Q: What does r2SCAN, from the elastic constants give for rubidium gold oxide (RbAuO2) in #63?
A: The polycrystalline P-wave velocity V_P is 2.92 km s⁻¹, the polycrystalline transverse sound velocity is 1.54 km s⁻¹ and the Debye temperature θ_D calculated from elastic constants is 154 K.